Calculated properties

At the LDA level, CH2N4 (P1) (under 6 GPa) (remark: without LO-TO splitting) shows a highest phonon wavenumber at q = 0 (without LO–TO splitting) of 3252 cm^-1. At the LDA level, SnMgLi2Se2Te2 (C2) shows an average volume per atom of 27 Å³/atom. According to PBEsol, InHg2CuSe4 (I-4) has an average volume per atom of 26 Å³/atom. According to r²SCAN+D3(BJ)-ATM, MgLu2SiO6 (I4/m) has a conduction-band effective mass of 0.72 m_e.